First-principles data

formula; symmetry; system; functional; surface energy σ [J m-2]
neodymium holmium zirconium oxide Nd3HoZr4O14; R-3m; (11-20)-oriented surface; r2SCAN; 1.4
nickel platinum silicide NiPtSi2; P21/m; (001)-oriented surface, non-spin-polarized; r2SCAN; 1.6
Ti2NbAl intermetallic; Cmcm; (110)-oriented surface; r2SCAN; 2.1
Ba15MnO4F24(010) surface; Cm; -; r2SCAN; 0.4